Calculated properties

ZnIn<sub>2</sub>Se<sub>4</sub> (R3m, No. 160) by vdW-DF-cx → E<sub>form</sub> -0.51 eV atom⁻¹
Ba<sub>2</sub>SrZrAl<sub>2</sub>O<sub>9</sub> (P-3m1, No. 164) by HSE06 → E<sub>form</sub> -2.75 eV atom⁻¹
ZrTiNb<sub>2</sub>N<sub>4</sub> (Pmm2, No. 25) by MACE-MPA-0 (machine-learned potential) → E<sub>form</sub> -1.40 eV atom⁻¹
NaLa<sub>2</sub>CsTe<sub>4</sub> (P2/m, No. 10) by HSE06 → E<sub>form</sub> -1.62 eV atom⁻¹
CaIn<sub>3</sub> (Pm-3m, No. 221) by PBEsol → E<sub>form</sub> -0.37 eV atom⁻¹
LaPtIrGe2 (I-4m2) by N12 → E<sub>form</sub> -0.87 eV atom⁻¹
SrCuSi (P63/mmc) by PBEsol → E<sub>form</sub> -0.35 eV atom⁻¹
WIr<sub>7</sub> (Fm-3m, No. 225) by HSE06 → E<sub>form</sub> -0.16 eV atom⁻¹
Cu2TeBr6 (R-3) by r²SCAN (remark: doubtful: it includes the strain energy of another functional's geometry) → E<sub>form</sub> -0.50 eV atom⁻¹
Ga<sub>3</sub>Al<sub>3</sub>N<sub>4</sub>As<sub>2</sub> (P3m1, No. 156) by HSE06 (remark: doubtful: it includes the strain energy of another functional's geometry) → E<sub>form</sub> -0.42 eV atom⁻¹
CsH<sub>2</sub>I (Pmmn, No. 59) by PBEsol+D3 → E<sub>form</sub> -0.93 eV atom⁻¹
Cs<sub>5</sub>AuI<sub>4</sub> (I4/mmm, No. 139) by PBEsol → E<sub>form</sub> -1.38 eV atom⁻¹
Sc2PtCuAl4 (Amm2) by r²SCAN → E<sub>form</sub> -0.79 eV atom⁻¹
Hf2N2Se (Immm) by PET-MAD-S 1.6 (machine-learned potential) → E<sub>form</sub> -1.88 eV atom⁻¹
SnPb<sub>7</sub>Si<sub>4</sub> (P1, No. 1) by PBEsol → E<sub>form</sub> 0.26 eV atom⁻¹
BaMgSb (I4/mmm) by HSE06 → E<sub>form</sub> -0.85 eV atom⁻¹
LaY<sub>3</sub> (P-6m2, No. 187) by HSE06 → E<sub>form</sub> 0.01 eV atom⁻¹
Ca<sub>4</sub>Mg<sub>2</sub>Sb<sub>3</sub>As (Cm, No. 8) by PET-MAD-S 1.6 (machine-learned potential) → E<sub>form</sub> -1.12 eV atom⁻¹
CaTlSeI (R3m, No. 160) by r²SCAN+rVV10 → E<sub>form</sub> -1.55 eV atom⁻¹
Ta<sub>2</sub>NbAsN<sub>2</sub> (Amm2, No. 38) by HSE06 → E<sub>form</sub> -0.87 eV atom⁻¹
Sb<sub>3</sub>Te<sub>2</sub> (R-3m, No. 166) by r²SCAN → E<sub>form</sub> -0.04 eV atom⁻¹
Mo<sub>3</sub>SnS<sub>7</sub>Te (P3m1, No. 156) by r²SCAN+rVV10 → E<sub>form</sub> -0.69 eV atom⁻¹
A15 Mo<sub>3</sub>Pt by r²SCAN-L → E<sub>form</sub> -0.07 eV atom⁻¹
Sr<sub>3</sub>Ca<sub>5</sub>Ru<sub>2</sub>N<sub>8</sub> (P1, No. 1) by SevenNet-0 (machine-learned potential) → E<sub>form</sub> -0.59 eV atom⁻¹
FeAlO<sub>4</sub> (P2<sub>1</sub>/c, No. 14) by HSE06 (remark: not the ground state) → E<sub>form</sub> -1.72 eV atom⁻¹
Al<sub>2</sub>Sn<sub>2</sub>Se<sub>3</sub>S (Fmm2, No. 42) by OFR2 → E<sub>form</sub> -0.66 eV atom⁻¹
Sr<sub>4</sub>Zr<sub>3</sub>PbO<sub>12</sub> (Im-3m, No. 229) by HSE06 → E<sub>form</sub> -2.99 eV atom⁻¹
Re<sub>2</sub>S<sub>3</sub>Te (Pm, No. 6) by r²SCAN+rVV10 (remark: doubtful: it includes the strain energy of another functional's geometry) → E<sub>form</sub> -0.35 eV atom⁻¹
Zn3SSe2 (P3m1) by LDA → E<sub>form</sub> -0.72 eV atom⁻¹
SnPtS<sub>2</sub>Te<sub>2</sub> (P3m1, No. 156) by rVV10 (remark: doubtful: it relaxed to a cell whose proportions differ from the given one's by over 8%) → E<sub>form</sub> -0.39 eV atom⁻¹
CsScSe<sub>2</sub> (R-3m, No. 166) by r²SCAN-L → E<sub>form</sub> -1.75 eV atom⁻¹
HgScOSe (C2/m, No. 12) by r²SCAN → E<sub>form</sub> -2.01 eV atom⁻¹